Calculated properties

## grain boundary diffusion of Zr in bcc Mo along the Σ5(310)[001] symmetric tilt boundary
r2SCAN meta-GGA results
remark: this method missed its lab check
Q along [1-30] (formation + migration): 3.75 eV

## Al diffusion along the Σ7 (21-30)[0001] symmetric tilt grain boundary in hcp Ru
GGA-PBEsol results
remark: the same calculation in r2SCAN missed its lab check
Q along [0001] (formation + migration): 2.60 eV
Q along [4-510] (formation + migration): 3.68 eV

## Co diffusion in the fcc Ir matrix, away from grain boundaries
RPBE results
remark: the same calculation in r2SCAN missed its lab check
Q = E_f + E_m (E_f = 0 if no defect must form): 3.81 eV

## Cu diffusion along the Σ5(210)[001] STGB in fcc Rh
r2SCAN meta-GGA results
remark: this method missed its lab check
Q along [001] (formation + migration): 1.60 eV
Q along [1-20] (formation + migration): 2.09 eV
activation energy in the easiest direction minus the bulk value: -1.84 eV
activation energy of the triple product sδD_gb minus that of bulk diffusion (easiest direction): -2.04 eV

## diffusive transport of molybdenum along the Rh(111)/TiN(111) coincidence interface (TiN terminated by Ti), 16:13 coincidence cell, rotation angle 13.9°, TiN strained by -0.4% and -0.4%
RPBE results
remark: the same calculation in r2SCAN missed its lab check; an idealized interface; metastable, as the host can rebuild around the defect
Q along [-101] (formation + migration): 3.35 eV
Q along [1-21] (formation + migration): 3.35 eV
activation energy in the easiest direction minus the bulk value: -0.33 eV
activation energy of the triple product sδD_gb minus that of bulk diffusion (easiest direction): -0.15 eV